{"formula": "Pb4 S2 Se3 Zn1", "sg": "I4̄m2", "case": "in the ZnHg₄S₂Se₃ lattice", "xc": "r²SCAN", "electronic DOS in a window of about ±0.2 eV centered on the Fermi energy [states/eV per atom]": 0.126}
{"formula": "As1 In2 O8 V1", "sg": "I4̄", "xc": "r²SCAN", "density [g/cm3]": 6.109, "average distance from each atom to its closest neighbor [angstrom]": 1.806, "length of lattice vector a [angstrom]": 4.883, "unit-cell edge length c [angstrom]": 11.03, "mean bond length between the In site and its 8 nearest neighbours [angstrom]": 2.287}
{"formula": "Zn2LaSi2", "sg": "P4/mmm", "xc": "PET-OMAD-S (machine-learned potential)", "remark": "without LO-TO splitting", "highest optical phonon frequency at Γ [1/cm]": 417}
{"formula": "Au1 In1 S2", "sg": "P4₂/m", "case": "(001)-plane biaxial strain: +0.5%", "xc": "HSE", "calculated minimum direct energy gap [eV]": 4.195, "reciprocal of the direction-averaged inverse hole effective mass [mₑ]": 1.463}
{"formula": "TiVSn2S8", "sg": "P2/m", "case": "+2% biaxial strain in the (001) plane", "xc": "MS-PBEl", "remark": "doubtful: the cells may be in different spin or electronic states, so their differences needn't come from the stated change", "electronic DOS in a window of about ±0.4 eV centered on the Fermi energy [states/eV per atom]": 0.221, "spin polarization near the Fermi level [%]": 54.13}
{"formula": "Ba2CuO3", "sg": "Immm", "case": "-0.8% biaxial strain in the (001) plane", "xc": "r²SCAN", "length of lattice vector a [angstrom]": 3.766, "cell parameter along the b axis [angstrom]": 4.084, "unit-cell edge length c [angstrom]": 13.15, "density [g/cm3]": 6.341, "average distance from each atom to its closest neighbor [angstrom]": 2.200, "distance from copper to the closest atom in its first coordination shell [angstrom]": 1.929}
{"formula": "RbAg2PS4", "sg": "I-42m", "xc": "GGA-PBEsol", "static dielectric constant κ": 9.6}
{"formula": "Pb2HgSe2Cl2", "sg": "C2/m", "xc": "mBEEF", "remark": "doubtful: it includes the strain energy of another functional's geometry", "formation enthalpy [eV atom⁻¹]": -0.70}
{"formula": "ordered In₀.₅Ga₀.₅As", "sg": "P3m1", "xc": "GGA-PBEsol", "remark": "without LO-TO splitting", "highest optical phonon frequency at Γ [1/cm]": 244}
{"formula": "Ti3GaC", "sg": "Pm-3m", "xc": "DFT-LDA", "mean atomic volume [Å3/atom]": 13.6}
{"formula": "Co2 Cu2 Ni1", "sg": "P1̄", "case": "ordering with P1̄ symmetry, 61% of pairs unlike", "xc": "optPBE-vdW", "electronic DOS in a window of about ±0.4 eV centered on the Fermi energy [states/eV per atom]": 1.041, "spin polarization near the Fermi level [%]": -64.93, "largest local spin magnetic moment μ_spin [μB]": 1.563}
{"formula": "ordered Sn₀.₃₇₅Ge₀.₂₅Si₀.₃₇₅", "sg": "P3m1", "xc": "SCAN", "electronic DOS in a window of about ±0.2 eV centered on the Fermi energy [states/eV per atom]": 0.156}